- water-solvated [Co(C3H5NO2S)(H2O)3] complex, octahedral, quartet, ligand bound by 1 amine N, 1 carboxyl O and 1 thiol S; ligand, in any protonation state: L-cysteinate: B3LYP-D4/C-PCM with no outer waters highest normal-mode frequency (harmonic) 3837 cm⁻¹
- [Co(C6H4N3)(H2O)5]⁺ cation in water, octahedral, quartet, ligand bound by 1 ring N; ligand, in any protonation state: benzotriazole: B3LYP-D4/C-PCM with no outer waters highest normal-mode frequency (harmonic) 3827 cm⁻¹
- [Ga(HS)(H2O)5]2+ (solvent: water), octahedral, singlet; ligand, in any protonation state: sulfide: B3LYP-D4/C-PCM with no outer waters highest normal-mode frequency (harmonic) 3793 cm⁻¹
- aqueous [Cu(H2PO2)(H2O)5]⁺, octahedral, doublet, ligand bound by 1 O; ligand, in any protonation state: hypophosphite: B3LYP-D4/C-PCM with no outer waters highest normal-mode frequency (harmonic) 3843 cm⁻¹
- [Cu(NH3)4(H2O)2]2+ (solvent: water), doublet state, octahedral geometry: B3LYP-D4/C-PCM with no outer waters highest normal-mode frequency (harmonic) 3847 cm⁻¹
- [Pt(C3H4N2)(H2O)3]2+ (solvent: water), square planar, singlet, ligand bound by 1 ring N, protonated at ring N; ligand, in any protonation state: imidazole: B3LYP-D4/C-PCM with no outer waters highest normal-mode frequency (harmonic) 3770 cm⁻¹
- [Co(P2O7)(H2O)4]²⁻ anion in water, octahedral, quartet, ligand bound by 2 phosphoryl O; ligand, in any protonation state: pyrophosphate: B3LYP-D4/C-PCM with no outer waters highest normal-mode frequency (harmonic) 3830 cm⁻¹
- [Mg(H2PO4)(H2O)5]⁺ cation in water, octahedral, singlet, ligand bound by 1 phosphoryl O, protonated at phosphoryl O ×2; ligand, in any protonation state: phosphate: B3LYP-D4/C-PCM with no outer waters highest normal-mode frequency (harmonic) 3842 cm⁻¹
- aqueous [Co(NO3)(H2O)5]²⁺, octahedral, singlet, ligand bound by 1 O; ligand, in any protonation state: nitrate: B3LYP-D4/C-PCM with no outer waters highest normal-mode frequency (harmonic) 3754 cm⁻¹
- [CrO3Cl]⁻(aq), tetrahedral geometry, singlet state: B3LYP-D4/C-PCM with no outer waters highest normal-mode frequency (harmonic) 986 cm⁻¹
- aqueous [Sc(NH3)(H2O)7]³⁺, square antiprismatic, singlet: B3LYP-D4/C-PCM with no outer waters highest normal-mode frequency (harmonic) 3829 cm⁻¹
- water-solvated [Ta(C5H7O2)(OH)4] complex, octahedral, singlet, ligand bound by 2 carbonyl O; ligand, in any protonation state: acetylacetonate: B3LYP-D4/C-PCM with no outer waters highest normal-mode frequency (harmonic) 3832 cm⁻¹
- aqueous [MoO3(C6H5O)]⁻, tetrahedral, singlet, ligand bound by 1 phenolic O; ligand, in any protonation state: phenolate: B3LYP-D4/C-PCM with no outer waters highest normal-mode frequency (harmonic) 3203 cm⁻¹
- water-solvated [MnF(OH)(H2O)4] complex, octahedral structure, 2S + 1 = 6: B3LYP-D4/C-PCM with no outer waters highest normal-mode frequency (harmonic) 3838 cm⁻¹
- aqueous [Ni(C3H3O4)(H2O)4]⁺, octahedral, triplet, ligand bound by 2 carboxyl O, protonated at carboxyl O; ligand, in any protonation state: malonate: B3LYP-D4/C-PCM with no outer waters highest normal-mode frequency (harmonic) 3824 cm⁻¹
- [In(C2H3N3)(OH)(H2O)4]2+ (solvent: water), octahedral, singlet, ligand bound by 1 ring N, protonated at ring N; ligand, in any protonation state: 1,2,4-triazole: B3LYP-D4/C-PCM with no outer waters highest normal-mode frequency (harmonic) 3806 cm⁻¹
- [FeF3(OH)(H2O)2]⁻(aq), distorted octahedral, sextet: B3LYP-D4/C-PCM with no outer waters highest normal-mode frequency (harmonic) 3833 cm⁻¹
- aqueous C6H7N3O2²⁻, singlet; ligand, in any protonation state: L-histidinate: B3LYP-D4/C-PCM with no outer waters highest normal-mode frequency (harmonic) 3541 cm⁻¹
- aqueous [Ni(C2H3O2)2(H2O)3], distorted octahedral, triplet, ligand bound by 3 carboxyl O; ligand, in any protonation state: acetate: B3LYP-D4/C-PCM with no outer waters highest normal-mode frequency (harmonic) 3827 cm⁻¹
- [VO2F(OH)]⁻(aq), tetrahedral geometry, singlet state: B3LYP-D4/C-PCM with no outer waters highest normal-mode frequency (harmonic) 3773 cm⁻¹
- [Zn(C7H5O2)(H2O)5]⁺ cation in water, octahedral, singlet, ligand bound by 1 carboxyl O; ligand, in any protonation state: benzoate: B3LYP-D4/C-PCM with no outer waters highest normal-mode frequency (harmonic) 3829 cm⁻¹
- aqueous [Cu(CH4N2O)(H2O)5]²⁺, octahedral, doublet, ligand bound by 1 carbonyl O; ligand, in any protonation state: urea: B3LYP-D4/C-PCM with no outer waters highest normal-mode frequency (harmonic) 3840 cm⁻¹
- [Co(CHN4)(H2O)5]⁺ cation in water, octahedral, quartet, ligand bound by 1 ring N; ligand, in any protonation state: tetrazolate: B3LYP-D4/C-PCM with no outer waters highest normal-mode frequency (harmonic) 3827 cm⁻¹
- [Fe(CN)6]3- in aqueous media, octahedral, doublet, ligand bound by 6 C; ligand, in any protonation state: cyanide: B3LYP-D4/C-PCM with no outer waters (remark: a species' energy may be somewhat high, as it was relaxed in another filling of its open shell) highest normal-mode frequency (harmonic) 2235 cm⁻¹